| Formula | System | Method | Remark | Isotropic part of the ⁷⁵As hyperfine interaction [MHz] | ⁷⁵As anisotropic HFCC (A∥ − A_iso)/2 [MHz] |
|---|---|---|---|---|---|
| gallium arsenide GaAs | Ti dopant on a Ga site, charge 0, spin 1/2, about D2d symmetry, nucleus: As with 3 Ga at 2.45 to 2.46 Å and 1 Ti at 2.51 Å, 2.51 Å from the atom with the most spin, mean of 4 alike | DD-PBE0 on HSE06 geometries | the isotropic part lacks core polarization | -41.0 | -4.43 |
| gallium nitride GaN | pair made of an interstitial H atom and an As dopant on a N site, charge 0, spin 1/2, about Cs symmetry, nucleus: As with 4 Ga at 2.27 to 2.30 Å, part of the defect, 3.21 Å from the atom with the most spin | PBEsol on HSE06 geometries | this charge is never the stable one; the isotropic part lacks core polarization; in a test radical the isotropic part was over 25% off the all-electron value | 13.7 | 0.80 |